DFT results

According to r2SCAN, a hexagonal Sr2Mg17(10-10) slab (space group P63/mmc, hexagonal) (outermost layer a half layer of Sr2Mg2, subsurface 2 Mg) has a mean in-plane tensile surface stress of 0.4 N/m.